DFT results

GGA-PBEsol gives K2ThV2O8 in #166 a volumetric mass density of 4.68 g/cm³. r2SCAN+rVV10 predicts that ordered BiI0.5Br0.5 in #12 has a volumetric mass density of 6.96 g/cm³, a formation energy with respect to competing phases of 10 meV per atom and a cohesive energy of the solid of 2.41 eV atom⁻¹. r2SCAN+rVV10 predicts that TlAu(SO4)2 in C2/m has a volumetric mass density of 5.96 g/cm³, a formation energy with respect to competing phases of -4 meV per atom and a cohesive energy of the solid of 4.08 eV atom⁻¹. r²SCAN gives Rh3Bi2S2 in C2/m a volumetric mass density of 9.34 g/cm³, a formation energy with respect to competing phases of 11 meV per atom, a cohesive energy of the solid of 4.25 eV atom⁻¹ and a DOS at E_F of 0.30 per eV per atom. Measurements on LuAgSe2 (P212121) find a density of 7.64 g/cm³ (orthorhombic, AgErSe2 type, X-ray density). r2SCAN+rVV10 gives LuAgSe2 in P212121 a volumetric mass density of 7.76 g/cm³, a formation energy with respect to competing phases of 6 meV per atom and a cohesive energy of the solid of 4.62 eV atom⁻¹. In experiments on CdSnAs2 (I-42d), the density is 5.72 g/cm³ (chalcopyrite). r²SCAN predicts that chalcopyrite CdSnAs2 in I-42d has a volumetric mass density of 5.57 g/cm³, a formation energy with respect to competing phases of -63 meV per atom, a cohesive energy of the solid of 2.72 eV atom⁻¹ and a DOS at E_F of 0.00 per eV per atom. When BaCl2 (Pnma) is measured, the density is 3.87 g/cm³ and the cohesive energy is 304.6 kcal/mol. r2SCAN+rVV10 gives Fe2P-type BaCl2 a volumetric mass density of 4.00 g/cm³, a formation energy with respect to competing phases of -1478 meV per atom and a cohesive energy of the solid of 4.64 eV atom⁻¹. rev-vdW-DF2 gives SnI2Cl6 in #87 a volumetric mass density of 3.35 g/cm³ and a formation energy with respect to competing phases of 60 meV per atom. r²SCAN gives ScOF in Pca21 a volumetric mass density of 3.95 g/cm³, a formation energy with respect to competing phases of 17 meV per atom and a cohesive energy of the solid of 6.64 eV atom⁻¹. r²SCAN predicts that Pr2CoScO6 in #14 has a volumetric mass density of 6.73 g/cm³ and a formation energy with respect to competing phases of -6 meV per atom. r2SCAN+rVV10 gives CsHg2 in #74 a volumetric mass density of 8.23 g/cm³, a formation energy with respect to competing phases of -20 meV per atom, a cohesive energy of the solid of 1.04 eV atom⁻¹ and a DOS at E_F of 0.62 per eV per atom. r²SCAN gives FeB-type YPt in #62 a volumetric mass density of 10.69 g/cm³, a formation energy with respect to competing phases of -95 meV per atom, a cohesive energy of the solid of 6.25 eV atom⁻¹ and a DOS at E_F of 0.57 per eV per atom.